Rb<sub>3</sub>MnBr<sub>7</sub> in P4/mbm
functional: r²SCAN+U+rVV10
magnetisation: 0.095 T

GdMn<sub>3</sub>V<sub>4</sub>O<sub>12</sub> in R-3
functional: r²SCAN+U
magnetisation: 1.52 T

ScZr<sub>2</sub>Au<sub>3</sub> in Cmmm
functional: r²SCAN
magnetisation: 0.13 T
spin polarisation at Fermi level: 13 %

Sr3Cu2Ga2 in Pbcm
functional: r²SCAN
magnetisation: 0.012 T
spin polarisation at Fermi level: 6 %

MnFeZn in I4mm
functional: r²SCAN
magnetisation: 1.84 T
spin polarisation at Fermi level: -35 %

U<sub>2</sub>Am<sub>3</sub>O<sub>10</sub> in C2/m
functional: r²SCAN+U
magnetisation: 1.11 T
spin polarisation at Fermi level: 100 %

YbSn(PO4)2 in C2/c
functional: r²SCAN
magnetisation: 0.011 T
spin polarisation at Fermi level: -77 %

VNi<sub>2</sub>Pt<sub>5</sub> in Pbam
functional: r²SCAN
magnetisation: 0.085 T
spin polarisation at Fermi level: -52 %